GaB5N3As3 (space group Cm) by r²SCAN → E_f -0.27 eV/atom
Ta2OsIr2NiZn2 (space group C2, No. 5) by r²SCAN (remark: doubtful: it includes the strain energy of another functional's geometry) → E_f -0.42 eV/atom
niobium boride NbB3 (space group R-3m, No. 166) by HSE (remark: doubtful: it includes the strain energy of another functional's geometry) → E_f -0.55 eV/atom
barium sulfide BaS6 (space group C2/c, No. 15) by MACE-MPA-0 (machine-learned potential) → E_f -0.52 eV/atom